Simulation summary

[PET-OMat-S (machine-learned potential)] N₃Ru₂Zr (P4/mmm, no. 123): E_f = -0.15 eV/atom
[DFT (PBEsol)] PtS₄Se₂Sn₂ (C2/m, no. 12) (remark: doubtful: it includes the strain energy of another functional's geometry): E_f = -0.45 eV/atom
[MS2] AgCu₂Ti (P4mm, no. 99) (remark: doubtful: it includes the strain energy of another functional's geometry): E_f = 0.04 eV/atom
[revTPSS] SrIn2H2 (P-3m1) (remark: doubtful: it includes the strain energy of another functional's geometry): E_f = -0.28 eV/atom
[PET-MAD-S 1.6 (machine-learned potential)] CaGeZn (F4̄3m, no. 216): E_f = -0.44 eV/atom
[DFT (PBEsol)] BaSrMgAs2 (Cmc21): E_f = -1.09 eV/atom
[DFT (r2SCAN)] dititanium carbide (Ti₂C) (Cmcm, no. 63): E_f = -0.73 eV/atom
[DFT (r2SCAN)] Cu₂InPt (I4̄m2, no. 119): E_f = -0.25 eV/atom
[r2SCAN+D3(BJ)-ATM] cadmium orthogermanate (Cd₂GeO₄) (I4̄2m, no. 121): E_f = -1.50 eV/atom
[DFT (PBEsol)] CaHSbZn (R3̄m, no. 166): E_f = -0.54 eV/atom
[SevenNet-l3i5 (machine-learned potential)] AgORb₅STe (P4mm, no. 99): E_f = -0.91 eV/atom
[DFT (r2SCAN)] Cl₆In₂MgPb (R3, no. 146): E_f = -1.42 eV/atom
[DFT (r2SCAN)] Ca₂InIrN (P4/mmm, no. 123): E_f = -0.65 eV/atom
[OFR2] AlAs₆Ga₄Sc (P3m1, no. 156): E_f = -0.49 eV/atom
[hybrid DFT (HSE06)] Ni6GeSi2 (P-62m) (remark: doubtful: it relaxed to a cell whose proportions differ from the given one's by over 8%): E_f = -0.49 eV/atom
[DFT-LDA] Ag3GeS4 (I-42m): E_f = -0.23 eV/atom
[N12] Al₄BSb₅ (Imm2, no. 44) (remark: doubtful: it includes the strain energy of another functional's geometry): E_f = 0.13 eV/atom
[hybrid DFT (HSE06)] AsCuMg (P6₃/mmc, no. 194) (remark: doubtful: it includes the strain energy of another functional's geometry): E_f = -0.40 eV/atom
[r2SCAN-L] Al₄Sb₃Se (Pmm2, no. 25): E_f = -0.10 eV/atom
[DFT (r2SCAN)] OsPd₅ (Cmmm, no. 65): E_f = 0.18 eV/atom
[PET-OMat-S (machine-learned potential)] Ga₂ZnZr (P4/mmm, no. 123): E_f = -0.49 eV/atom
[SevenNet-0 (machine-learned potential)] CHfN₅Ti₅ (P3m1, no. 156): E_f = -1.65 eV/atom
[DFT (PBEsol)] GeLu₂Rh₃ (R3̄m, no. 166): E_f = -0.92 eV/atom
[DFT (r2SCAN)] AgGeNO (Pmc21) (remark: doubtful: two programs disagree under PBEsol): E_f = -0.52 eV/atom